{"compound": "Zn3In2O4", "space_group": "R-3m, #166", "method": "r²SCAN", "volumetric mass density [g cm⁻³]": 6.32, "formation energy with respect to competing phases [meV/atom]": 20, "cohesive energy per atom [eV atom⁻¹]": 3.70, "DOS(EF) [per eV per atom]": 0.07}